- wurtzite AlN (P63mc), Li on Al's site next to S on N's site, charge +2, spin 3/2, about C3v symmetry, nucleus: Li with 4 N at 2.05 to 2.19 Å, 1 S at 2.30 Å and 3 Al at 2.58 Å, part of the defect, 2.05 Å from the atom with the most spin: HSE06 (remark: the ground state is unsure) principal ⁷Li hyperfine value (smallest in size) 5.45 MHz, principal ⁷Li hyperfine value (middle in size) 10.8 MHz, principal ⁷Li hyperfine value (largest in size) 10.8 MHz